{"compound": "CaGeTe2", "space_group": "Pm", "method": "r2SCAN+rVV10", "remark": "the crystal is unstable", "energy change ΔE on separating out solid tellurium [eV per Te atom]": -0.05}